{"formula": "a Ga vacancy near the interface of Si3N4 on the polar faces of Al0.25Ga0.75N", "case": "0.7 Å into the Al0.25Ga0.75N from interface 1, the metal face, (0001), of Al0.25Ga0.75N against Si3N4, at a site bonded to 4 N", "xc": "HSE06", "remark": "one site in one model; includes a wider rearrangement of the stack; this method missed its lab check", "energy of the +1/-1 transition level relative to the valence-band edge of Al0.25Ga0.75N [eV]": 2.20, "Ec − E(+1/-1), Al0.25Ga0.75N [eV]": 1.52, "E(+1/-1) − EV, with EV of amorphous Si3N4 [eV]": 1.45, "(+1/-1) charge transition level below the CBM of amorphous Si3N4 [eV]": 2.99}
{"formula": "V_O–2F complex near the interface of SiO2 on the polar Al0.25Ga0.75N faces", "case": "d = 1.0 Å into a-SiO2 from the metal-polar (0001) Al0.25Ga0.75N interface (#1)", "xc": "r2SCAN", "remark": "one site in one model; one charge is only metastable; the same calculation in HSE06 missed its lab check", "energy of the +1/0 transition level relative to the valence-band edge of Al0.25Ga0.75N [eV]": -1.19}